- ReC2O2I2 [R-3]: r²SCAN+rVV10 TCW -55 K
- Sc4InGeN2 [P-6m2]: DFT (r2SCAN) average Bader volume per Sc atom 10.7 Å3, average Bader volume per In atom 31.1 Å3, average Bader volume per Ge atom 26.4 Å3, average Bader volume per N atom 14.9 Å3
- KNa2PS4 [I-42m]: hybrid DFT (HSE06) calculated Eg (direct) 3.70 eV, bandgap calculated with spin–orbit coupling (SOC) 3.68 eV
- calcium magnesium neptunium oxide (Ca2MgNpO6) [P2_1/c]: DFT (r2SCAN) mean atomic volume 12.6 Å3/atom